Crystal & Space group & Case & Theory & Remark & Result \\
\hline
rhombohedral Bi$_2$Se$_3$ & - & chlorine interstitial & HSE06 & a lower state may be missing; the guest may have taken a host atom's site; spin-orbit coupling matters here, and is left out; this method missed its lab check & transition level above valence band (+1/-1) 0.45 eV; transition level below conduction band (+1/-1) 0.39 eV \\
β-Si3N4 & P63/m & Ti on Si's site next to interstitial H, net spin 1 μB at charge -2 and 0 μB at charge -3, in a metastable form at charge -2 & HISS & the pair isn't bound at some charges; this method missed its lab check & transition level above valence band (-2/-3) 6.15 eV; transition level below conduction band (-2/-3) 0.48 eV \\
adsorbed Co atom (Co_ad) on free-standing monolayer 1T-SnS$_2$ & - & - & HSE06 & at one charge the adatom has sunk in, nearly as a split interstitial; the defect holds the carrier little better than the perfect sheet does; a charge is only barely stable; such values missed their lab check & transition level above valence band (+2/+1) 0.18 eV; transition level below conduction band (+2/+1) 2.34 eV; transition level relative to the vacuum level (+2/+1) -7.26 eV \\
wurtzite ZnO & P63mc & Ag on Zn's site next to a vacancy of O, net spin 0 μB at charge +1 and 1 μB at charge 0 & DD-r2SCAN & one charge is never the lowest (negative U) & transition level above valence band (+1/0) 2.19 eV; transition level below conduction band (+1/0) 1.16 eV \\
an extra Y atom in amorphous silicon oxycarbide with 9% C and no H & - & mean over cells' lowest sites & r2SCAN & not checked against measurements; the glass is a bond-switching model & transition level above valence band (+1/0) 3.68 eV \\
zinc blende GaP & - & zirconium replacing gallium, net spin moment: 1 μB for charge 0, 2 μB for charge -1 & HISS & this method missed its lab check & transition level above valence band (0/-1) 2.25 eV; transition level below conduction band (0/-1) 0.29 eV \\
wurtzite CdSe & P6$_3$mc & iodine replacing selenium & HSE06 + a hydrogenic model with r2SCAN's band mass & spin-orbit coupling matters here, and is left out; this method missed its lab check & transition level above valence band (+1/0) 1.57 eV; transition level below conduction band (+1/0) 0.02 eV \\
Al$_8$SbAs$_7$ & F$\bar{4}$3m & palladium replacing aluminum, ordered alloy, 16e site, 3 As + 1 Sb neighbours at a mean 2.49 Å & HSE06 & less sure for a partly filled d or f shell; a charge may not be stable; a lower state may be missing & transition level above valence band (-1/-2) 1.55 eV; transition level below conduction band (-1/-2) 0.11 eV \\